DFT results

crystal & case & theory & remark & result \\
\hline
the transition state of the gas-phase ligand exchange Hf(N(CH3)2)3Cp + SiH2Cl2 → Hf(N(CH3)2)2CpCl + SiH2ClN(CH3)2 & singlet path & ωB97X-D3(BJ) & - & Hf-N distance (breaking bond) 2.53 Å; Hf-N Mayer bond order (breaking bond) 0.24; Si-Cl distance (breaking bond) 2.20 Å; Si-Cl Mayer bond order (breaking bond) 0.85; Hf-Cl distance (forming bond) 2.79 Å; Hf-Cl Mayer bond order (forming bond) 0.37 \\
transition state in the aqueous cleavage of the Hf-N bond of Hf(OH)3-NHHf(OH)3 (a cluster model of the oxidised surface of a nitride of Hf) by acid hydrolysis with H3O⁺ & 3 further explicit waters, etchant at 1 mol/L, hydrolysis; at this point: Hf-N breaks & B3LYP-D4/C-PCM & the vibrations don't confirm a saddle & Hf-N distance (bond to the leaving group) 3.537 Å; magnitude of the imaginary frequency 29 cm-1 \\